Calculated properties

O vacancy decorated with 2 Cl atoms near the amorphous SiO₂/amorphous InGaZnO₄ interface, distance from interface 1 into the amorphous InGaZnO₄: 1.3 Å; HISS (remark: one site in one model; a metastable level in HSE06; its depth differs with its charge; the same calculation in HSE06 missed its lab check); transition level above valence band of amorphous InGaZnO4 (+1/0) 1.57 eV
N-on-O substitutional defect near the amorphous Al₂O₃/amorphous InGaZnO₄ heterointerface, site with 2 Al and 2 In neighbors in amorphous Al₂O₃, 0.4 Å away from interface 2; TASK (remark: one site in one model; a metastable level in HSE06; the glass itself may hold the carrier; includes a wider rearrangement of the stack; not converged with the cell's size; an unsure charge correction; the same calculation in HSE06 missed its lab check); transition level above valence band of amorphous InGaZnO4 (+4/+3) 0.73 eV
interstitial oxygen near the interface between amorphous HfO₂ and the underlying amorphous InGaZnO₄, in amorphous HfO₂, 3.9 Å away from interface 1, relaxed coordination 3 × Hf + 1 × O in charge state +2 and 3 × Hf in charge state -2; r²SCAN (remark: one site in one model; one charge is only metastable; not converged with the cell's size; the same calculation in HSE06 missed its lab check); transition level above valence band of amorphous InGaZnO4 (0/-1) 1.73 eV